[r²SCAN+rVV10//rev-vdW-DF2] Ru(acac)2(CO)2 adsorbed on Al/Ru-terminated RuAl(110), acac: acetylacetonate (remark: the same calculation in rev-vdW-DF2 missed its lab check on binding energies; the slab's lower magnetic state isn't used): harmonic free energy of adsorption at 10 Pa and 200 °C = -2.02 eV, harmonic free energy of adsorption at 10 Pa and 300 °C = -1.65 eV, harmonic free energy of adsorption at 10 Pa and 400 °C = -1.27 eV
[r²SCAN+rVV10//rev-vdW-DF2] SiF₄/HfSi(210) adsorption system (Si-terminated surface, crystal axes chosen so that b < c < a) (remark: the same calculation in rev-vdW-DF2 missed its lab check on binding energies): harmonic free energy of adsorption at 10 Pa and 200 °C = 0.61 eV, harmonic free energy of adsorption at 10 Pa and 300 °C = 0.83 eV, harmonic free energy of adsorption at 10 Pa and 400 °C = 1.04 eV
[r²SCAN+rVV10//rev-vdW-DF2] CH₃NH₂ adsorbed on the Pt(111) surface (remark: the same calculation in rev-vdW-DF2 missed its lab check on binding energies): harmonic free energy of adsorption at 10 Pa and 200 °C = -0.36 eV, harmonic free energy of adsorption at 10 Pa and 300 °C = -0.12 eV, harmonic free energy of adsorption at 10 Pa and 400 °C = 0.13 eV
[rev-vdW-DF2] CH3CHCH2 adsorbed on Si/Ti-terminated Ti5Si3(0001) (remark: this method missed its lab check on binding energies; the program warned about an electronic state): harmonic free energy of adsorption at 10 Pa and 200 °C = -0.58 eV, harmonic free energy of adsorption at 10 Pa and 300 °C = -0.31 eV, harmonic free energy of adsorption at 10 Pa and 400 °C = -0.04 eV
[optB88-vdW//rev-vdW-DF2] CH₃ adsorbate on D0₂₃-type ZrAl₃(110), Al termination (remark: the same calculation in rev-vdW-DF2 missed its lab check on binding energies): harmonic free energy of adsorption at 10 Pa and 200 °C = -1.03 eV, harmonic free energy of adsorption at 10 Pa and 300 °C = -0.81 eV, harmonic free energy of adsorption at 10 Pa and 400 °C = -0.59 eV
[optB88-vdW//rev-vdW-DF2] Ni(Me-amd)2 adsorbed on Al-terminated Ni2Al3(10-11), Me-amd: N,N'-dimethylacetamidinate (remark: the same calculation in rev-vdW-DF2 missed its lab check on binding energies; some starts fell apart, so it may be short-lived): harmonic free energy of adsorption at 10 Pa and 200 °C = -3.80 eV, harmonic free energy of adsorption at 10 Pa and 300 °C = -3.44 eV, harmonic free energy of adsorption at 10 Pa and 400 °C = -3.08 eV
[RPBE//rev-vdW-DF2] surface-bound Al(C₂H₅)F₂ on aluminum-terminated NiAl(100) (remark: the same calculation in rev-vdW-DF2 missed its lab check on binding energies): harmonic free energy of adsorption at 10 Pa and 200 °C = -0.46 eV, harmonic free energy of adsorption at 10 Pa and 300 °C = -0.19 eV, harmonic free energy of adsorption at 10 Pa and 400 °C = 0.08 eV
[r²SCAN+rVV10//rev-vdW-DF2] Al(Me-amd)Cl2 adsorbed on Al/Cu-terminated η2-CuAl(001) (axes b < c < a), Me-amd: N,N'-dimethylacetamidinate (remark: the same calculation in rev-vdW-DF2 missed its lab check on binding energies): harmonic free energy of adsorption at 10 Pa and 200 °C = -0.59 eV, harmonic free energy of adsorption at 10 Pa and 300 °C = -0.27 eV, harmonic free energy of adsorption at 10 Pa and 400 °C = 0.05 eV